- magnesium indium selenide (MgIn2Se4) (R-3m): r²SCAN+rVV10 bulk modulus B_0 34 GPa
- SnAlTa6 (Pm-3), (111) surface plane: DFT-PBEsol WF 3.96 eV
- Si2TeS (P1), temperature: 900, bands: hse06, carriers: holes, doping: 19: phonons at Γ and the response to a field (r²SCAN+rVV10) AMSET input static dielectric constant ε_0 10.9, effective polar phonon frequency in energy units 18 meV
- delafossite RhCuO2 (R-3m): DFT-PBEsol net magnetic moment μ 0.00 μ_B/atom